Task: estimate the LAK on r2SCAN geometries result for an In atom (bonded to 5 O; 3.83 Å from the defect) at interstitial H (charge -1; as a hydroxyl; nearest metals Zn at 2.4 Å, Ga at 2.4 Å, Zn at 2.7 Å, In at 3.1 Å and In at 3.3 Å) in amorphous InGaZnO4 (remark: such values missed their lab check, which had only other elements; a learned potential made the glass; metals trap two of the electrons, and in HSE06 such forms are almost never as stable as charge +1; includes a lasting rearrangement of the glass; the sign means little, as η is near 1).
Answer: quadrupole coupling C_Q of ¹¹⁵In 117 MHz

Task: estimate the r2SCAN result for an In atom (bonded to 6 O at 2.10 to 2.32 Å) in amorphous mixed oxide of indium, gallium and zinc in the atomic proportions 2:1:1 (pristine, quenched model 6) (remark: such values missed their lab check, which had only other elements; a learned potential made the glass).
Answer: quadrupole coupling C_Q of ¹¹⁵In 161 MHz and field-gradient asymmetry η 0.72